Simulation summary

- Ag(001)/w-AlN(0001)/Ag(001) capacitor in short circuit, 8-cation-plane slab, fcc Ag epitaxially strained to the slab, atomically abrupt contacts, no domain walls: RPBE on r2SCAN+rVV10 geometries (remark: not checked against measurements; the electrode is strained by up to 7.0%; an electrode reconstructed) out-of-plane electric field in the film (negative if it opposes the polarization) -8.0 MV/cm
- short-circuited ZrB2(0001)/ZrO2(001)/ZrB2(0001) capacitor with a polar Pca2_1 film and B-terminated electrodes, single-domain film of 8 cation layers, sharp interfaces, ZrB2 (AlB2 structure) strained to the film lattice, P relative to cubic fluorite: PBEsol on r2SCAN+rVV10 geometries (remark: not checked against measurements) out-of-plane electric field in the film (negative if it opposes the polarization) 2.7 MV/cm